First-principles data

orthorhombic Ra2Rh5B4 in Fmmm by PBE → E_f -0.34 eV per atom
trigonal Ru2Os6B10H in P-3m1 by r2SCAN → E_f -0.23 eV per atom
hexagonal SrZnIn in P6_3/mmc by r2SCAN → E_f -0.42 eV per atom
tetragonal Ca2GeN2 in P4_2/mbc by r2SCAN → E_f -0.97 eV per atom
trigonal Li2BaCdP2 in P3m1 by r2SCAN → E_f -0.88 eV per atom
CsLi3S2 in C2/m by r2SCAN+rVV10 → E_f -1.43 eV per atom
trigonal Li3AcBi2 in P-3m1 by r2SCAN → E_f -0.88 eV per atom
ThTe2 in Pnma by r2SCAN+rVV10 → E_f -1.43 eV per atom
orthorhombic HfWB2 in Amm2 by PBEsol → E_f -0.72 eV per atom
berlinite (AlPO4) in P3121 by r2SCAN+rVV10 → E_f -2.89 eV per atom [experiment: formation enthalpy = -1734 kJ/mol (hexagonal, 298.15 K)]
triclinic ScC2O3 in P-1 by r2SCAN+rVV10 → E_f -1.88 eV per atom
CeNiSn in F-43m by r2SCAN → E_f -0.65 eV per atom
Cd(IO3)2 in P3 by r2SCAN → E_f -0.58 eV per atom
Sc2TiAg3C2 in R-3m by r2SCAN → E_f -0.45 eV per atom
monoclinic K2TiO2S in C2/c by HSE06 → E_f -2.23 eV per atom
orthorhombic LiCa2LuSe4 in Cmmm by r2SCAN+rVV10 → E_f -2.10 eV per atom
tetragonal LaYO2Se in I4mm by r2SCAN → E_f -3.36 eV per atom
tetragonal Ba4Bi5Te3 in P4/mmm by r2SCAN → E_f -1.09 eV per atom
hexagonal TmCo3B2 in P6/mmm by r2SCAN → E_f -0.46 eV per atom
hexagonal LuMn3B2 in P6/mmm by r2SCAN → E_f -0.35 eV per atom
LaBi3O4S2 in C2/m by r2SCAN → E_f -1.65 eV per atom
orthorhombic SrGa2Si in Cmcm by r2SCAN+rVV10 → E_f -0.47 eV per atom
orthorhombic Ca2LaH2F5 in Imm2 by r2SCAN → E_f -3.27 eV per atom
monoclinic V3OBr6 in C2/m by r2SCAN+rVV10 → E_f -1.47 eV per atom